| crystal | symmetry | theory | remark | highest phonon wavenumber at q = 0 (without LO–TO splitting) [cm-1] |
|---|---|---|---|---|
| Rb4Cd2CS2 | P4/mmm | PET-MAD-S 1.6 (machine-learned potential) | without LO-TO splitting | 239 |